Simulation summary

1. rhombohedral PtNi2Sn4 (No. 166): GGA-PBEsol formation energy -0.38 eV per atom
2. monoclinic Ag4TiGeSe2Te4 (No. 8): GGA-PBEsol formation energy -0.18 eV per atom